{"compound": "LiOH", "space_group": "Cmcm", "method": "GW (G₀W₀@PBE)", "computed band gap [eV]": 6.71}
{"compound": "tetragonal PTO", "space_group": "P4mm, no. 99", "system": "(100) plane strained biaxially by +1.2%", "method": "HSE06", "computed band gap [eV]": 2.76}